## Hg₃Bi₂S₂Cl₈ (No. 12), biaxially strained by -0.8% in the (100) plane
r²SCAN+D3(BJ) results
remark: doubtful
electron effective mass m*: 1.52 m_0

## COSe (No. 160), under 1 GPa pressure
HSE06+D3 results
remark: doubtful
electron effective mass m*: 1.25 m_0

## C₇H₆N₄Te₃ (No. 2)
r²SCAN+D3(BJ) results
electron effective mass m*: 1.06 m_0

## ZnLuAlS₄ (No. 82)
GGA-PBEsol results
electron effective mass m*: 0.76 m_0

## Pb2MgS3 (I4/mmm)
DFT-LDA results
electron effective mass m*: 0.27 m_0

## CaZn₂O₃ (No. 71)
DFT-LDA results
electron effective mass m*: 0.28 m_0

## Cs₂SnCl₂At₂ (No. 139)
HSE results
electron effective mass m*: 0.30 m_0

## K₂GeCl₆ (No. 87)
r²SCAN results
electron effective mass m*: 0.55 m_0

## MgBeZn₃Se₅ (No. 44)
TASK results
electron effective mass m*: 0.21 m_0

## ordered Hf₀.₅Zr₀.₂₅Ti₀.₂₅O₂ (No. 6), +3% axial strain in the [001] direction
GGA-PBEsol results
electron effective mass m*: 1.33 m_0

## ordered W₀.₅Mo₀.₅O₃ (No. 160)
MS2 results
electron effective mass m*: 0.86 m_0

## C₃F₃BrN₂S₃ (No. 11), fixed C₃H₃BrN₂S₃ cell
DFT-LDA results
electron effective mass m*: 2.83 m_0

## Na2AgCoCl6 (P-3m1)
r²SCAN results
electron effective mass m*: 1.71 m_0

## SrSiF (No. 166)
GGA-PBEsol results
electron effective mass m*: 0.29 m_0

## Sr₂ZrPbO₆ (No. 53)
GGA-PBEsol results
electron effective mass m*: 0.41 m_0

## RaMgSbH (No. 156), fixed RaMgAsH cell
r²SCAN+SOC results
electron effective mass m*: 0.32 m_0

## BaCuSeF (P4/nmm), on the lattice of SrCuSeF
DFT-LDA results
electron effective mass m*: 0.43 m_0

## Ge₂H₁₂B₂N₂ (No. 14), under 2 GPa pressure
DFT-LDA results
electron effective mass m*: 0.58 m_0

## B₂CS (No. 122)
GGA-PBEsol results
electron effective mass m*: 0.36 m_0

## C₂H₄N₂S₂ (No. 14)
HSE06+D3 results
electron effective mass m*: 1.20 m_0

## WPbO₄ (No. 198)
GGA-PBEsol results
electron effective mass m*: 3.00 m_0

## ZnN6 (C2), +0.8% biaxial strain in the (010) plane
GGA-PBEsol results
remark: doubtful
electron effective mass m*: 1.30 m_0

## monoclinic Cu2SiS3 (Cc), at 5 GPa
r²SCAN results
remark: doubtful
electron effective mass m*: 0.50 m_0

## C₁₄H₁₂O₈S₄ (No. 2), biaxially strained by -1% in the (001) plane
rVV10 results
remark: doubtful
electron effective mass m*: 3.43 m_0